When the Zn_Si–Ge_Si pair in diamond cubic Si (Fd-3m) (charge 0, spin 1, about Cs symmetry, nucleus: Si with 4 Si at 2.36 to 2.37 Å, 6.68 Å from the atom with the most spin, mean of 2 alike) is calculated with DD-PBE0 on HSE06 geometries (remark: the ground state is unsure; the isotropic part lacks core polarization), the isotropic ²⁹Si hyperfine coupling a is -4.78 MHz and the axial ²⁹Si hyperfine coupling b (A∥ = a + 2b) is -2.17 MHz.